{"compound": "Zn2Ga8Al3", "space_group": "Cmmm", "method": "DFT (r2SCAN)", "energy of formation [eV/atom]": 0.09}
{"compound": "K4Sr2SnP4", "space_group": "Cc", "method": "r2SCAN+rVV10", "energy of formation [eV/atom]": -0.78}
{"compound": "CsLiUCl6", "space_group": "P312", "method": "r2SCAN+U", "energy of formation [eV/atom]": -2.17}
{"compound": "La6Si2Te3Se", "space_group": "C2/m", "method": "r2SCAN+rVV10", "energy of formation [eV/atom]": -1.63}
{"compound": "Rb2KSbBr6", "space_group": "P21/c", "method": "r2SCAN+rVV10", "energy of formation [eV/atom]": -1.48}
{"compound": "Sc6Sn2P", "space_group": "P-62m", "method": "DFT (r2SCAN)", "energy of formation [eV/atom]": -0.81}
{"compound": "Mg3MnI8", "space_group": "R-3m", "method": "r2SCAN+U+rVV10", "energy of formation [eV/atom]": -1.13}
{"compound": "SbS8Cl3", "space_group": "P-1", "method": "r2SCAN+rVV10", "energy of formation [eV/atom]": -0.37}
{"compound": "Li3MnSb4O12", "space_group": "P1", "method": "r2SCAN+U", "energy of formation [eV/atom]": -1.83}
{"compound": "CaYbCu2Sb2", "space_group": "P-3m1", "method": "DFT (r2SCAN)", "energy of formation [eV/atom]": -0.78}
{"compound": "MnNi9Sb2", "space_group": "P4/mmm", "method": "DFT (r2SCAN)", "energy of formation [eV/atom]": -0.13}
{"compound": "ordered In0.5Ga0.5F2", "space_group": "C2/m", "method": "DFT (r2SCAN)", "energy of formation [eV/atom]": -2.55}
{"compound": "CaAg2In2", "space_group": "C2/m", "method": "DFT (r2SCAN)", "energy of formation [eV/atom]": -0.28}
{"compound": "Y8BSe3S4", "space_group": "R-3m", "method": "DFT (r2SCAN)", "energy of formation [eV/atom]": -2.00}
{"compound": "SrIn2Al2", "space_group": "I4/mmm", "method": "DFT (r2SCAN)", "energy of formation [eV/atom]": -0.30}
{"compound": "Nb2CSeS", "space_group": "P3m1", "method": "r2SCAN+rVV10", "energy of formation [eV/atom]": -0.99}
{"compound": "Cs2KTaTe4", "space_group": "I-42m", "method": "r2SCAN+rVV10", "energy of formation [eV/atom]": -0.96}
{"compound": "ordered Ta0.75Nb0.25Cr2", "space_group": "P3m1", "method": "DFT (r2SCAN)", "energy of formation [eV/atom]": 0.09}
{"compound": "C16H28Co2N2O22P4", "space_group": "P-1", "method": "r2SCAN+rVV10", "energy of formation [eV/atom]": -0.88}
{"compound": "Na2MnGe2S6", "space_group": "Cc", "method": "DFT (r2SCAN)", "energy of formation [eV/atom]": -0.87}
{"compound": "Cs2RbUF8", "space_group": "I-4m2", "method": "r2SCAN+U", "energy of formation [eV/atom]": -3.45}
{"compound": "MnRh2Te2Se2", "space_group": "C2/m", "method": "DFT (r2SCAN)", "energy of formation [eV/atom]": -0.55}
{"compound": "Ba2Zn5Ga3", "space_group": "P-4m2", "method": "DFT (r2SCAN)", "energy of formation [eV/atom]": -0.32}
{"compound": "NaLi4Zn3F12", "space_group": "Im-3", "method": "DFT (r2SCAN)", "energy of formation [eV/atom]": -2.69}